Simulation summary

PdNi in R3̄m, (112̄0) face, 9.4 Å thick layer by DFT-PBE → avg. NN distance rNN 2.539 Å, separation of the film's two opposite outermost atomic planes 8.152 Å, shortest interatomic distance 2.443 Å
ordered Sc₀.₅Al₀.₅N in P3m1, C_N defect (site 2 of 6), 1-in-18 replacement by rSCAN → net spin magnetic moment per cell 1 μ_B, maximum atom-resolved spin moment 0.373 μ_B
WMoIrCoCu₄ in Amm2 by DFT-r2SCAN → volumetric mass density 12.61 g/cc, avg. NN distance rNN 2.486 Å, unit cell dimension a 4.266 Å, cell length b 5.212 Å, length of lattice vector c 9.300 Å, mean interatomic distance between cobalt and its 12 nearest neighbouring atoms 2.631 Å
HgS in P6₃mc, (101̄0) face, 10.8 Å thick layer by DFT-HSE06 → ionization energy 5.5 eV; vs lab value: HgS (phase not stated): ionisation energy 5.9 eV (photoelectric threshold)